According to r²SCAN, Y2Ru2O7 (Fd-3m) (remark: the magnetic order is undecided) has a net spin moment of 0.00 Bohr magnetons per atom. According to r²SCAN, Cl2 F2 Ge1 H12 S12 Zn7 (P1) has a net spin moment of 0.00 Bohr magnetons per atom. According to r²SCAN, B4 Co1 N4 Ni3 Sr4 (P-42m) has a net spin moment of 0.00 Bohr magnetons per atom. According to r²SCAN, monoclinic Y2MoO6 has a net spin moment of 0.00 Bohr magnetons per atom. According to r²SCAN, As1 La2 Pt8 (Amm2) has a net spin moment of 0.00 Bohr magnetons per atom. At the r²SCAN level, Cs20 Cu8 Ge1 Li2 Mo1 Nb8 Te40 (C2) shows a net spin moment of 0.00 Bohr magnetons per atom. At the HSE06 level, TlBa15W7TcO40 (Cm) shows a net spin moment of 0.00 Bohr magnetons per atom. At the r2SCANh level, Ag4 N2 O2 S1 (Pna21) shows a net spin moment of 0.00 Bohr magnetons per atom. At the r²SCAN level, K1 N3 Ti2 (Cmc21) shows a net spin moment of 0.00 Bohr magnetons per atom. According to r²SCAN, Ca15OsO16 (Cmcm) has a net spin moment of 0.00 Bohr magnetons per atom. According to r²SCAN, Ta2C (Cmce) has a net spin moment of 0.00 Bohr magnetons per atom. According to HSE06+D3, Cd2SnS4 (I-42m) has a net spin moment of 0.00 Bohr magnetons per atom.